DFT results

formula; system; theory; remark; ¹⁷O quadrupole coupling constant (C_Q) [MHz]
InGaZnO4 with an amorphous structure; "O atom (bonded to 3 Ga and 1 Zn; to 2 Ga and 1 Zn without the defect; 2.57 Å from the defect) at an O vacancy holding one H (charge +1; as H on metal; the missing O was bonded to 1 Ga and 2 Zn; nearest metals Zn at 1.9 Å, Zn at 2.1 Å, Ga at 2.1 Å, Zn at 2.8 Å and In at 3.3 Å)"; HSE06 on r2SCAN geometries; "such values missed their lab check; a learned potential made the glass; includes a lasting rearrangement of the glass"; 2.68